Relaxed structures from a DFT study of Zr on Si's site at the perfect 60° dislocation in Si (Fd-3m)

They can include metastable forms and reference structures, such as a clean host or a free molecule. Learned potentials proposed many of the starting structures, and made any amorphous part.

The defect in the dipole's cell (Si575Zr, charge -2), relaxed in r2SCAN:
576
Lattice="18.2425 -18.9558 -1.0481 21.6862 18.9558 0.6063 0 0 15.3992" pbc="T T T"
Si 23.826 -0.378 -0.194
Si 25.969 0.474 -0.214
Si 17.611 -2.762 -0.063
Si 19.846 -16.199 0.012
Si 22.12 -15.387 0.023
Si 22.261 -5.909 0.049
Si 15.462 -3.604 0.006
Si 22.1 -3.546 -0.036
Si 24.304 -2.708 -0.029
Si 15.513 -15.426 0.076
Si 15.658 -13.078 0.14
Si 22.289 -13.021 0.072
Si 24.556 -12.252 0.112
Si 17.863 -12.245 0.091
Si 17.9 -9.886 0.108
Si 24.602 -9.857 0.109
Si 20.109 -9.075 0.083
Si 13.486 -6.853 0.146
Si 20.051 -6.713 0.051
Si 26.842 -6.62 0.123
Si 15.628 -5.96 0.087
Si 29.052 -3.257 0.143
Si 11.281 -3.182 0.143
Si 13.528 -9.176 0.176
Si 26.853 -9.052 0.168
Si 29.096 -5.739 0.188
Si 11.328 -9.929 0.34
Si 10.873 -0.933 0.33
Si 31.542 -2.584 0.386
Si 9.116 -6.147 0.482
Si 38.802 -0.432 0.518
Si 32.186 -0.255 0.548
Si 6.901 -6.791 0.603
Si 9.125 -3.859 0.589
Si 34.49 0.453 0.564
Zr 29.411 -0.206 0.696
Si 34.97 2.769 0.748
Si 4.963 -2.742 0.756
Si 30.759 3.711 0.891
Si 33.008 6.709 0.882
Si 5.415 -0.405 0.97
Si 7.689 0.317 1.036
Si 1.14 0.42 0.975
Si 30.794 6.02 0.996
Si 8.396 2.626 1.133
Si 28.596 9.856 1.137
Si 28.779 2.521 1.151
Si 10.832 3.297 1.34
Si 10.838 5.753 1.295
Si 26.467 6.772 1.321
Si 13.082 9.069 1.315
Si 26.406 9.099 1.299
Si 24.288 13.061 1.347
Si 17.671 5.913 1.429
Si 24.307 5.928 1.384
Si 13.087 6.642 1.358
Si 19.884 6.708 1.425
Si 19.83 9.07 1.399
Si 15.334 9.865 1.375
Si 22.042 9.875 1.372
Si 22.081 12.233 1.395
Si 15.382 12.258 1.377
Si 17.651 13.019 1.416
Si 24.432 15.416 1.419
Si 15.613 2.726 1.492
Si 22.312 2.755 1.529
Si 17.822 3.547 1.509
Si 24.47 3.576 1.46
Si 17.818 15.383 1.471
Si 20.096 16.188 1.479
Si 13.959 -0.461 1.673
Si 20.528 -0.407 1.72
Si 16.097 0.387 1.66
Si 22.704 0.414 1.723
Si 27.117 -0.078 1.845
Si 18.785 -15.393 1.948
Si 18.746 -3.564 1.878
Si 25.555 -3.422 1.923
Si 14.359 -2.813 1.925
Si 20.93 -2.753 1.866
Si 16.555 -16.241 1.975
Si 18.954 -13.032 2.004
Si 21.187 -12.22 1.998
Si 21.236 -9.851 2.007
Si 16.798 -9.099 2.037
Si 23.472 -9.051 2.023
Si 16.733 -6.746 2.012
Si 23.436 -6.665 1.986
Si 18.917 -5.924 1.967
Si 25.673 -5.827 2.025
Si 12.347 -3.916 2.046
Si 27.804 -2.499 2.026
Si 14.59 -12.27 2.073
Si 14.615 -9.933 2.098
Si 27.975 -9.906 2.11
Si 30.229 -6.6 2.141
Si 12.422 -6.2 2.122
Si 32.514 -5.865 2.245
Si 10.23 -9.188 2.301
Si 32.646 -3.477 2.308
Si 10.217 -6.883 2.363
Si 34.985 -2.757 2.358
Si 5.851 -5.964 2.549
Si 8.103 -2.95 2.549
Si 35.517 -0.432 2.455
Si 37.78 0.383 2.457
Si 31.068 0.688 2.536
Si 5.913 -3.633 2.648
Si 33.969 3.601 2.704
Si 10.827 -0.902 2.775
Si 31.766 2.919 2.793
Si 34.069 5.93 2.783
Si 2.182 -0.397 2.9
Si 4.461 0.418 2.938
Si 8.548 -0.665 2.957
Si 4.962 2.751 2.995
Si 29.722 6.783 2.957
Si 29.693 9.093 3.025
Si 7.299 3.479 3.06
Si 7.426 5.869 3.093
Si 27.775 3.494 3.153
Si 27.602 5.873 3.161
Si 9.708 6.614 3.196
Si 11.958 9.919 3.219
Si 25.314 9.915 3.213
Si 12.138 2.627 3.32
Si 14.278 5.88 3.303
Si 16.512 6.693 3.341
Si 23.194 6.723 3.305
Si 16.473 9.072 3.308
Si 23.135 9.077 3.287
Si 18.711 9.858 3.323
Si 18.759 12.224 3.337
Si 25.334 12.247 3.255
Si 20.996 13.027 3.33
Si 25.592 2.822 3.405
Si 14.384 3.496 3.38
Si 21.172 3.56 3.434
Si 21.007 5.917 3.355
Si 21.168 15.386 3.393
Si 23.406 16.224 3.371
Si 12.671 0.304 3.499
Si 18.987 2.751 3.454
Si 17.208 -0.421 3.627
Si 19.372 0.404 3.617
Si 23.87 -0.389 3.694
Si 22.105 -3.545 3.809
Si 17.622 -2.764 3.793
Si 24.32 -2.722 3.833
Si 26.008 0.515 3.769
Si 19.847 -16.196 3.863
Si 15.512 -15.433 3.913
Si 22.118 -15.38 3.872
Si 22.289 -13.016 3.921
Si 17.862 -12.248 3.938
Si 20.108 -9.076 3.929
Si 20.05 -6.713 3.895
Si 15.633 -5.958 3.941
Si 22.262 -5.91 3.896
Si 15.476 -3.603 3.851
Si 11.202 -3.005 3.855
Si 15.656 -13.08 3.976
Si 24.555 -12.247 3.958
Si 17.898 -9.889 3.955
Si 24.603 -9.855 3.956
Si 26.854 -9.052 4.014
Si 13.506 -6.877 4.049
Si 26.848 -6.623 3.969
Si 29.095 -5.731 4.034
Si 29.11 -3.271 3.991
Si 13.545 -9.188 4.055
Si 11.339 -9.912 4.198
Si 31.54 -2.628 4.226
Si 9.124 -6.107 4.315
Si 32.215 -0.323 4.282
Si 6.909 -6.771 4.439
Si 9.115 -3.804 4.41
Si 38.811 -0.437 4.373
Si 34.507 0.403 4.389
Si 4.987 -2.742 4.621
Si 34.977 2.732 4.579
Si 33.026 6.735 4.741
Si 1.127 0.425 4.819
Si 30.812 3.789 4.779
Si 5.515 -0.416 4.86
Si 30.809 6.083 4.864
Si 7.859 0.296 4.974
Si 8.428 2.632 4.993
Si 28.6 9.871 4.971
Si 10.844 5.757 5.149
Si 26.468 6.767 5.055
Si 26.41 9.099 5.089
Si 28.724 2.935 5.246
Si 10.847 3.304 5.198
Si 24.304 5.945 5.227
Si 13.091 6.644 5.208
Si 13.083 9.07 5.164
Si 19.829 9.071 5.248
Si 15.336 9.866 5.224
Si 22.042 9.876 5.219
Si 22.082 12.236 5.245
Si 15.384 12.258 5.228
Si 24.293 13.061 5.202
Si 15.6 2.728 5.338
Si 24.458 3.599 5.311
Si 17.667 5.91 5.279
Si 19.881 6.707 5.275
Si 17.653 13.015 5.266
Si 17.827 15.377 5.323
Si 24.447 15.418 5.28
Si 20.099 16.185 5.329
Si 22.307 2.759 5.367
Si 17.816 3.543 5.357
Si 13.825 -0.502 5.495
Si 15.991 0.378 5.493
Si 20.523 -0.41 5.56
Si 22.681 0.415 5.559
Si 18.753 -3.568 5.73
Si 20.935 -2.754 5.714
Si 27.258 -0.315 5.692
Si 16.549 -16.24 5.823
Si 18.782 -15.399 5.801
Si 21.182 -12.23 5.849
Si 23.418 -6.693 5.835
Si 18.926 -5.926 5.817
Si 12.276 -3.741 5.81
Si 25.541 -3.496 5.791
Si 14.362 -2.811 5.762
Si 18.948 -13.039 5.855
Si 14.613 -12.282 5.926
Si 21.226 -9.863 5.856
Si 16.806 -9.096 5.888
Si 23.462 -9.071 5.873
Si 16.743 -6.742 5.862
Si 12.378 -6.067 5.939
Si 25.651 -5.877 5.874
Si 27.79 -2.632 5.862
Si 14.635 -9.955 5.956
Si 27.976 -9.903 5.959
Si 30.23 -6.602 5.987
Si 10.239 -9.15 6.145
Si 32.517 -5.875 6.103
Si 32.652 -3.492 6.149
Si 10.211 -6.846 6.205
Si 34.991 -2.764 6.209
Si 35.531 -0.441 6.298
Si 37.791 0.379 6.314
Si 31.421 0.638 6.254
Si 5.869 -5.962 6.401
Si 8.164 -2.952 6.421
Si 29.132 0.87 6.383
Si 5.957 -3.627 6.511
Si 34.03 3.613 6.541
Si 31.839 2.93 6.631
Si 34.091 5.941 6.632
Si 2.16 -0.395 6.732
Si 4.42 0.429 6.748
Si 4.961 2.756 6.837
Si 29.713 6.846 6.811
Si 8.747 -0.724 6.914
Si 7.299 3.493 6.9
Si 7.425 5.879 6.938
Si 29.698 9.146 6.873
Si 27.511 6.147 7.023
Si 9.708 6.619 7.044
Si 25.333 9.884 7.048
Si 27.586 3.863 7.056
Si 23.138 9.085 7.136
Si 11.96 9.919 7.069
Si 25.353 12.229 7.097
Si 12.141 2.597 7.179
Si 25.56 2.799 7.239
Si 14.382 3.487 7.234
Si 14.275 5.873 7.155
Si 21.013 5.919 7.202
Si 16.509 6.689 7.191
Si 23.2 6.734 7.155
Si 16.472 9.069 7.158
Si 18.71 9.855 7.174
Si 18.757 12.221 7.189
Si 20.993 13.024 7.181
Si 21.162 15.382 7.243
Si 23.394 16.224 7.216
Si 18.988 2.753 7.301
Si 21.175 3.56 7.281
Si 17.195 -0.417 7.442
Si 12.734 0.28 7.425
Si 19.366 0.404 7.449
Si 23.814 -0.395 7.511
Si 25.956 0.45 7.501
Si 17.613 -2.758 7.635
Si 19.851 -16.201 7.715
Si 22.123 -15.39 7.725
Si 20.047 -6.717 7.749
Si 22.257 -5.917 7.746
Si 15.464 -3.597 7.704
Si 22.099 -3.553 7.661
Si 24.308 -2.731 7.678
Si 15.516 -15.439 7.772
Si 15.659 -13.087 7.837
Si 22.289 -13.024 7.773
Si 24.555 -12.257 7.812
Si 17.862 -12.25 7.79
Si 17.898 -9.89 7.806
Si 24.599 -9.864 7.808
Si 20.107 -9.079 7.781
Si 13.493 -6.836 7.845
Si 26.843 -6.638 7.821
Si 15.635 -5.951 7.786
Si 29.1 -3.3 7.844
Si 11.281 -3.178 7.842
Si 13.544 -9.155 7.874
Si 26.851 -9.063 7.866
Si 29.094 -5.75 7.888
Si 11.344 -9.886 8.041
Si 10.872 -0.93 8.029
Si 31.542 -2.631 8.065
Si 9.116 -6.142 8.181
Si 38.821 -0.438 8.236
Si 32.256 -0.328 8.187
Si 34.532 0.39 8.24
Si 6.9 -6.782 8.302
Si 9.124 -3.855 8.288
Si 34.983 2.724 8.433
Si 4.963 -2.745 8.456
Si 30.819 3.837 8.583
Si 33.038 6.763 8.578
Si 5.411 -0.407 8.671
Si 7.686 0.316 8.736
Si 1.152 0.416 8.686
Si 30.822 6.124 8.693
Si 29.065 0.903 8.839
Si 8.394 2.624 8.833
Si 28.593 9.868 8.836
Si 28.655 3.155 8.963
Si 10.832 3.296 9.04
Si 10.838 5.752 8.994
Si 26.436 6.822 8.993
Si 13.082 9.066 9.014
Si 26.392 9.136 8.985
Si 24.294 13.05 9.042
Si 17.672 5.917 9.129
Si 24.293 5.94 9.08
Si 13.088 6.64 9.057
Si 19.886 6.711 9.123
Si 19.831 9.073 9.098
Si 15.337 9.858 9.077
Si 22.044 9.878 9.07
Si 15.386 12.248 9.082
Si 22.081 12.236 9.095
Si 17.655 13.012 9.12
Si 24.433 15.408 9.118
Si 15.614 2.73 9.191
Si 22.297 2.756 9.224
Si 17.823 3.551 9.207
Si 24.448 3.588 9.153
Si 17.827 15.374 9.179
Si 20.103 16.184 9.185
Si 13.957 -0.456 9.374
Si 20.512 -0.409 9.414
Si 27.185 -0.285 9.438
Si 16.094 0.391 9.361
Si 22.682 0.412 9.412
Si 18.785 -15.397 9.65
Si 18.744 -3.566 9.576
Si 25.538 -3.489 9.636
Si 14.362 -2.808 9.625
Si 20.927 -2.755 9.562
Si 16.557 -16.247 9.675
Si 18.95 -13.038 9.705
Si 21.182 -12.228 9.698
Si 21.227 -9.862 9.706
Si 16.8 -9.099 9.737
Si 23.462 -9.069 9.722
Si 16.733 -6.745 9.711
Si 23.419 -6.691 9.684
Si 18.916 -5.925 9.666
Si 25.652 -5.873 9.721
Si 12.349 -3.907 9.746
Si 27.779 -2.6 9.695
Si 14.594 -12.269 9.768
Si 14.617 -9.931 9.796
Si 27.973 -9.913 9.811
Si 30.226 -6.617 9.837
Si 12.428 -6.19 9.822
Si 10.238 -9.165 10.003
Si 32.511 -5.882 9.952
Si 32.636 -3.5 9.994
Si 31.175 0.705 9.997
Si 10.221 -6.864 10.065
Si 34.976 -2.766 10.059
Si 35.516 -0.443 10.162
Si 37.778 0.376 10.171
Si 5.852 -5.964 10.254
Si 8.103 -2.951 10.25
Si 5.914 -3.634 10.351
Si 33.983 3.604 10.37
Si 10.826 -0.899 10.476
Si 31.774 2.934 10.454
Si 34.073 5.937 10.474
Si 2.183 -0.402 10.612
Si 4.461 0.415 10.644
Si 8.547 -0.665 10.657
Si 4.961 2.748 10.699
Si 29.726 6.824 10.668
Si 29.698 9.127 10.731
Si 7.299 3.475 10.762
Si 7.425 5.866 10.793
Si 27.544 6.073 10.901
Si 9.707 6.609 10.897
Si 11.958 9.908 10.921
Si 25.314 9.913 10.925
Si 12.139 2.628 11.02
Si 27.625 3.76 10.956
Si 14.279 5.881 11.004
Si 16.514 6.693 11.044
Si 23.191 6.73 11.008
Si 16.474 9.072 11.013
Si 23.133 9.082 10.989
Si 18.713 9.857 11.027
Si 18.761 12.223 11.043
Si 25.334 12.246 10.96
Si 20.998 13.026 11.035
Si 25.55 2.806 11.089
Si 14.386 3.497 11.081
Si 21.17 3.563 11.136
Si 21.005 5.92 11.055
Si 21.168 15.384 11.101
Si 23.409 16.217 11.075
Si 12.67 0.305 11.201
Si 18.986 2.753 11.155
Si 17.207 -0.42 11.327
Si 19.37 0.406 11.317
Si 26.033 0.486 11.327
Si 23.878 -0.384 11.354
Si 22.096 -3.549 11.508
Si 17.624 -2.763 11.493
Si 24.307 -2.727 11.522
Si 19.843 -16.198 11.566
Si 15.5 -15.439 11.603
Si 22.115 -15.383 11.575
Si 22.286 -13.019 11.622
Si 17.857 -12.252 11.637
Si 20.105 -9.079 11.63
Si 20.046 -6.715 11.596
Si 15.636 -5.955 11.642
Si 22.258 -5.915 11.595
Si 15.477 -3.601 11.551
Si 11.203 -3.002 11.557
Si 15.649 -13.084 11.675
Si 24.552 -12.253 11.659
Si 17.895 -9.891 11.655
Si 24.597 -9.862 11.656
Si 26.848 -9.063 11.715
Si 13.509 -6.873 11.749
Si 26.836 -6.64 11.669
Si 29.083 -5.755 11.73
Si 29.079 -3.309 11.675
Si 13.551 -9.183 11.754
Si 11.345 -9.903 11.896
Si 31.492 -2.642 11.897
Si 32.057 -0.315 11.948
Si 9.125 -6.103 12.021
Si 34.407 0.406 12.044
Si 6.911 -6.767 12.146
Si 9.117 -3.801 12.114
Si 38.795 -0.437 12.09
Si 4.989 -2.743 12.324
Si 34.96 2.724 12.258
Si 33.036 6.747 12.434
Si 1.117 0.423 12.529
Si 30.846 3.802 12.458
Si 5.519 -0.417 12.564
Si 30.822 6.096 12.558
Si 7.862 0.295 12.676
Si 8.429 2.632 12.695
Si 28.601 9.876 12.686
Si 26.45 6.809 12.842
Si 26.402 9.13 12.83
Si 28.706 3.105 12.893
Si 10.848 3.304 12.899
Si 10.844 5.756 12.85
Si 24.3 5.945 12.928
Si 13.091 6.643 12.91
Si 13.083 9.068 12.867
Si 15.335 9.866 12.93
Si 22.043 9.874 12.925
Si 22.084 12.234 12.949
Si 15.381 12.259 12.936
Si 24.295 13.056 12.91
Si 15.602 2.727 13.039
Si 24.455 3.597 13.012
Si 17.668 5.909 12.982
Si 19.883 6.705 12.979
Si 19.83 9.069 12.952
Si 17.65 13.016 12.971
Si 17.814 15.38 13.029
Si 24.449 15.414 12.985
Si 20.09 16.185 13.034
Si 22.304 2.762 13.072
Si 17.818 3.541 13.06
Si 13.826 -0.503 13.196
Si 15.993 0.377 13.195
Si 22.7 0.421 13.241
Si 20.538 -0.406 13.252
Si 27.186 -0.313 13.302
Si 18.752 -3.567 13.432
Si 20.934 -2.752 13.414
Si 16.529 -16.238 13.521
Si 18.769 -15.399 13.499
Si 21.179 -12.23 13.549
Si 23.414 -6.694 13.535
Si 18.926 -5.926 13.519
Si 12.276 -3.745 13.51
Si 25.517 -3.497 13.484
Si 14.362 -2.814 13.463
Si 27.759 -2.617 13.529
Si 18.943 -13.04 13.555
Si 14.607 -12.285 13.625
Si 21.224 -9.863 13.557
Si 16.804 -9.098 13.589
Si 23.46 -9.072 13.573
Si 16.742 -6.743 13.563
Si 12.377 -6.072 13.64
Si 25.646 -5.877 13.572
Si 14.633 -9.958 13.657
Si 27.974 -9.902 13.661
Si 30.226 -6.599 13.684
Si 10.239 -9.16 13.848
Si 32.505 -5.855 13.804
Si 32.617 -3.459 13.839
Si 29.008 0.998 13.797
Si 10.211 -6.854 13.907
Si 34.962 -2.748 13.909
Si 31.335 0.676 13.949
Si 35.43 -0.413 13.987
Si 37.73 0.387 14.012
Si 5.869 -5.961 14.107
Si 8.165 -2.951 14.123
Si 5.959 -3.627 14.214
Si 34.029 3.608 14.223
Si 31.839 2.939 14.333
Si 34.085 5.935 14.328
Si 2.162 -0.394 14.433
Si 4.421 0.43 14.449
Si 4.961 2.757 14.538
Si 29.72 6.82 14.522
Si 8.75 -0.724 14.616
Si 7.299 3.493 14.602
Si 7.424 5.88 14.639
Si 29.701 9.124 14.578
Si 9.707 6.62 14.746
Si 27.537 6.076 14.765
Si 23.14 9.079 14.841
Si 11.958 9.92 14.772
Si 25.33 9.891 14.783
Si 25.352 12.234 14.814
Si 12.142 2.596 14.88
Si 25.586 2.816 14.928
Si 14.382 3.485 14.935
Si 27.677 3.773 14.881
Si 14.275 5.872 14.857
Si 21.014 5.915 14.907
Si 16.509 6.687 14.893
Si 23.202 6.726 14.863
Si 16.471 9.067 14.86
Si 18.709 9.854 14.875
Si 18.756 12.22 14.89
Si 20.992 13.023 14.882
Si 21.16 15.381 14.943
Si 23.392 16.226 14.916
Si 18.991 2.75 15.005
Si 21.178 3.556 14.989
Si 17.204 -0.419 15.142
Si 12.735 0.278 15.125
Si 19.381 0.401 15.148
